Task: estimate the harmonic transition-state theory on optB88-vdW//rev-vdW-DF2 result for W(CO)* → W* + CO* on Si-terminated WSi2(112) in its tetragonal structure (remark: the same calculation in rev-vdW-DF2 missed its lab check on barriers).
Answer: log10 of the forward rate constant in s⁻¹ (200 °C) -1.4, log10 of the forward rate constant in s⁻¹ (300 °C) 1.0, log10 of the forward rate constant in s⁻¹ (400 °C) 2.6 and log10 of the backward rate constant in s⁻¹ (300 °C, per site at unit coverages) 13.0

Task: estimate the RPBE//rev-vdW-DF2 result for the dissociation step *SiCl3CH3 → *CH3 + *SiCl3 on the (0001) facet of Ru (remark: further bonds break past the saddle).
Answer: energy of the transition state relative to the gas-phase reactant 1.33 eV

Q: What does CCSD(T)//ωB97X-D3(BJ) give for the process NCl(g) + e⁻ → N⁺(g) + Cl(g) + 2e⁻ (remark: not checked against measurements)?
A: The thermochemical threshold energy at 0 K is 17.11 eV.

Q: What does CCSD(T)//PBE0-D3(BJ) give for the gas-phase reaction WF4(OH)2 → WF3(OH)2 + F?
A: The bond dissociation enthalpy at 298 K is 453.0 kJ/mol.

Q: What does r2SCAN + T-matrix and Boltzmann transport give for a phosphorus substitutional on gallium (PGa) in GaAs (gallium(III) arsenide) (charge state +2, free-carrier scattering neglected) (remark: this method missed its lab check on dopants that give free carriers; the defect's scattering is probably a little low)?
A: The lattice thermal conductivity at 300 K (1e17 defects/cm³) is 42.6 W/(m K), the lattice thermal conductivity at 300 K (1e18 defects/cm³) is 42.4 W/(m K), the lattice thermal conductivity at 300 K (1e19 defects/cm³) is 40.8 W/(m K), the lattice thermal conductivity at 300 K (1e20 defects/cm³) is 32.3 W/(m K) and the lattice thermal conductivity at 300 K (1e21 defects/cm³) is 18.0 W/(m K).

Q: What does rev-vdW-DF2 give for the band of the Si-F stretch of F bonded to Si (the lower in wavenumber of 2 such; 4 modes per cell) on amorphous Si3N4 with 4.3 F and 4.3 NH per nm² (cell area 1.2 nm²) (remark: such values missed their lab check in r2SCAN+rVV10; one small patch, and a learned potential made the glass; less sure, as it couples to atoms that were held)?
A: The harmonic wavenumber (intensity-weighted mean) is 834 cm-1.

Task: estimate the optB88-vdW//rev-vdW-DF2 result for the reaction NiSi(s) + SiH4(g) → NiSi2(s) + 2 H2(g) (remark: not checked against measurements).
Answer: electronic reaction energy -0.08 eV, reaction free energy with each gas at 1 bar (200 °C) -0.61 eV, reaction free energy with each gas at 1 bar (300 °C) -0.70 eV and reaction free energy with each gas at 1 bar (400 °C) -0.80 eV

Task: estimate the HSE06-D3//r2SCAN+rVV10 result for SiMe3(NEt2) adsorbed on hydroxylated monoclinic HfO2(-111), with 2.3 terminal OH and 2.3 bridging OH per nm² (intact molecule, surface coverage 0.76 nm^-2) (remark: not checked against measurements).
Answer: adsorption energy (negative if bound) -1.20 eV

Q: What does scalar-relativistic LDA give for a pair of neutral He and Zn atoms in vacuum (lowest electronic state found, head-on collision, vs. center-of-mass energy) (remark: not checked against measurements)?
A: The distance of closest approach (at 1 eV) is 1.731 Å, the distance of closest approach (at 3 eV) is 1.364 Å, the distance of closest approach (at 10 eV) is 1.039 Å, the distance of closest approach (at 30 eV) is 0.796 Å, the distance of closest approach (at 100 eV) is 0.553 Å and the distance of closest approach (at 300 eV) is 0.3697 Å.

Task: estimate the rev-vdW-DF2 result for CH3CH2CH2CH on the (111) surface of rhodium (remark: some starts fell apart, so it may be short-lived).
Answer: shortest bond from adsorbate C to surface Rh 2.02 Å, shortest bond from adsorbate H to surface Rh 1.72 Å, C-H bond length within the adsorbate 1.25 Å and longest C-C bond length within the adsorbate 1.54 Å

Q: What does PBEsol + Boltzmann transport with a constant mean free path give for cubic Pd3Pb (Pm-3m) (at the r2SCAN equilibrium geometry) (remark: the same calculation in r2SCAN missed its lab check)?
A: The apparent carrier density from the size of the mean Hall coefficient at 295 K is 0.104 ×10²² cm⁻³ and the Hall mobility at 295 K per nm of mean free path is 8.41 cm²/(V s).

Task: estimate the optB88-vdW//rev-vdW-DF2 result for the reaction Al(N(CH3)2)Cl2* → Al(N(CH3)2)Cl* + Cl* on Al-terminated θ-CuAl2(001) (remark: this method puts whole depositions too far uphill).
Answer: reaction energy (each species adsorbed separately) -0.05 eV

Task: estimate the r2SCAN+rVV10 on rescaled rev-vdW-DF2 geometries result for Ge in place of one Si atom in the top plane of the Si-terminated hexagonal MoSi2(10-11) surface (remark: the same calculation in rev-vdW-DF2 missed its lab check on pure metals).
Answer: substitution energy (Ge taken from solid Ge, Si returned to solid Si) -0.19 eV and segregation energy (from the like site 4.5 Å deep, negative if this site is favored) -0.84 eV

Task: estimate the harmonic transition-state theory on r2SCAN+rVV10//rev-vdW-DF2 result for the elementary step SiH2F2* → SiHF2* + H* at the Co/Si-terminated (100) surface of CoSi (remark: the same calculation in rev-vdW-DF2 missed its lab check on barriers; it probably has a faster way to split; the slab's lower magnetic state isn't used).
Answer: log10 of the forward rate constant in s⁻¹ (200 °C) 11.1, log10 of the forward rate constant in s⁻¹ (300 °C) 11.5, log10 of the forward rate constant in s⁻¹ (400 °C) 11.7, log10 of the backward rate constant in s⁻¹ (300 °C, per site at unit coverages) 8.8 and log10 of the reaction probability per collision from the gas (300 °C) 0.0

Q: What does r2SCAN+rVV10 give for the reaction Zn* + 2 F* + 2 Hhfac(g) → Zn(hfac)2(g) + 2 HF(g) at the added Zn atom (originally bonded to 5 F) on ZnF2(110) + 1 ZnF2 unit (1.65 nm² surface cell) (remark: this method missed its lab check on which materials etch; a structure isn't fully relaxed)?
A: The overall reaction energy per atom removed is 1.23 eV.

Task: estimate the r2SCAN with semicore states result for a Ga atom (bonded to 4 O at 1.80 to 1.90 Å) (the lower in coupling of 2 such) in a-InGaZnO4 (low density, 5.53 g/cc) (defect-free, melt-quenched sample 1) (remark: such values missed their lab check; a learned potential made the glass).
Answer: quadrupole coupling C_Q of ⁷¹Ga -25.0 MHz